Calculations on the (1 0 0) surface of Sb2Te2S (space group Pnma) with r²SCAN+rVV10 yield a specific surface energy of 0.23 J m-2.
With r²SCAN+rVV10, we obtain for the (3 1 -1) surface of BaTe2F10 (space group C2/c) a specific surface energy of 0.34 J m-2.
Calculations on Mg23HgZn8Te32 (space group P-42m) with HSEsol yield a volume of 31.9 Å^3/atom.
Calculations on the (001) surface of Sr3Ga2P4 (space group C2/c) with DFT-r2SCAN yield a specific surface energy of 0.67 J m-2.
Calculations on the (021) surface of Y3Ni (space group Pnma) with DFT-r2SCAN yield an E_vac − E_F of 3.21 eV.
Calculations on the (110) surface of Ni (space group Fm-3m) with DFT-r2SCAN yield a specific surface energy of 2.54 J m-2. When Ni (Fm-3m) is measured, the mean surface energy is 1.94 J/m² (at melting point, in vacuum, zero creep).
With DFT-r2SCAN, we obtain for the (01-15) surface of Dy3Mn2Co7 (space group R-3m) a specific surface energy of 1.82 J m-2.
Calculations on ScAl2CON (space group R-3m) with DFT-r2SCAN yield a bulk modulus of 192 GPa.